DFT (r2SCAN) predicts that rhombohedral La6MoO12 (R-3) has a rms displacement along one axis at 298 K (La) of 0.073 Å, a rms displacement along one axis at 298 K (Mo) of 0.064 Å and a rms displacement along one axis at 298 K (O) of 0.090 Å. DFT (r2SCAN) gives NiCr2Se4 (C2/m) a rms displacement along one axis at 298 K (Ni) of 0.094 Å, a rms displacement along one axis at 298 K (Cr) of 0.079 Å and a rms displacement along one axis at 298 K (Se) of 0.079 Å. DFT (r2SCAN) gives triclinic BaY2Si2O7F2 (P-1) a rms displacement along one axis at 298 K (Ba) of 0.084 Å, a rms displacement along one axis at 298 K (Y) of 0.068 Å, a rms displacement along one axis at 298 K (Si) of 0.065 Å, a rms displacement along one axis at 298 K (O) of 0.084 Å and a rms displacement along one axis at 298 K (F) of 0.111 Å. r2SCAN+rVV10 predicts that orthorhombic Ag3SbTe4 (Pmn21) has a rms displacement along one axis at 298 K (Ag) of 0.214 Å, a rms displacement along one axis at 298 K (Sb) of 0.132 Å and a rms displacement along one axis at 298 K (Te) of 0.166 Å.